First-principles data

Crystal; Space group; Case; Theory; Remark; Distance between Zn and its nearest neighbor P in the 0 charge state [angstrom]
Ga3AlP4; P-43m; Zn_i, an ordered alloy; DD-RSH-CAM; the guest may have taken a host atom's site; 2.26